{"compound": "MgTaPd2", "space_group": "P4/mmm", "method": "r2SCAN", "optical reflectivity R at 450 nm [%]": 44, "optical reflectivity R at 550 nm [%]": 62, "optical reflectivity R at 633 nm [%]": 62, "optical reflectivity R at 650 nm [%]": 63}
{"compound": "Zn2Ga5Sn", "space_group": "Immm", "method": "r2SCAN", "optical reflectivity R at 450 nm [%]": 88, "optical reflectivity R at 550 nm [%]": 87, "optical reflectivity R at 633 nm [%]": 86, "optical reflectivity R at 650 nm [%]": 86}
{"compound": "LaPdHg", "space_group": "P-62m, hexagonal", "method": "r2SCAN", "optical reflectivity R at 450 nm [%]": 38, "optical reflectivity R at 550 nm [%]": 53, "optical reflectivity R at 633 nm [%]": 58, "optical reflectivity R at 650 nm [%]": 58}
{"compound": "KMo3Se3", "space_group": "P6_3/m, hexagonal", "method": "r2SCAN", "optical reflectivity R at 450 nm [%]": 41, "optical reflectivity R at 550 nm [%]": 38, "optical reflectivity R at 633 nm [%]": 34, "optical reflectivity R at 650 nm [%]": 34}
{"compound": "KIrPtGe2", "space_group": "I-4m2, tetragonal", "method": "r2SCAN", "optical reflectivity R at 450 nm [%]": 50, "optical reflectivity R at 550 nm [%]": 43, "optical reflectivity R at 633 nm [%]": 44, "optical reflectivity R at 650 nm [%]": 44}
{"compound": "CuSe", "space_group": "P6_3mc, hexagonal", "method": "r2SCAN", "optical reflectivity R at 450 nm [%]": 20, "optical reflectivity R at 550 nm [%]": 71, "optical reflectivity R at 633 nm [%]": 84, "optical reflectivity R at 650 nm [%]": 85}
{"compound": "Co4Pt", "space_group": "I4/m", "method": "r2SCAN", "optical reflectivity R at 450 nm [%]": 62, "optical reflectivity R at 550 nm [%]": 63, "optical reflectivity R at 633 nm [%]": 65, "optical reflectivity R at 650 nm [%]": 66}
{"compound": "AgZn4", "space_group": "Immm", "method": "r2SCAN", "optical reflectivity R at 450 nm [%]": 80, "optical reflectivity R at 550 nm [%]": 82, "optical reflectivity R at 633 nm [%]": 84, "optical reflectivity R at 650 nm [%]": 84}
{"compound": "YNiRhGa2", "space_group": "I-4m2", "method": "r2SCAN", "optical reflectivity R at 450 nm [%]": 47, "optical reflectivity R at 550 nm [%]": 55, "optical reflectivity R at 633 nm [%]": 59, "optical reflectivity R at 650 nm [%]": 59}
{"compound": "Ba8PtAu4", "space_group": "R-3m, rhombohedral", "method": "r2SCAN", "optical reflectivity R at 450 nm [%]": 41, "optical reflectivity R at 550 nm [%]": 59, "optical reflectivity R at 633 nm [%]": 62, "optical reflectivity R at 650 nm [%]": 62}
{"compound": "Y6MgS8", "space_group": "Fm-3m, cubic", "method": "r2SCAN", "optical reflectivity R at 450 nm [%]": 4, "optical reflectivity R at 550 nm [%]": 17, "optical reflectivity R at 633 nm [%]": 46, "optical reflectivity R at 650 nm [%]": 49}
{"compound": "NbPd2Pt2", "space_group": "C2/m, monoclinic", "method": "r2SCAN", "optical reflectivity R at 450 nm [%]": 65, "optical reflectivity R at 550 nm [%]": 61, "optical reflectivity R at 633 nm [%]": 59, "optical reflectivity R at 650 nm [%]": 59}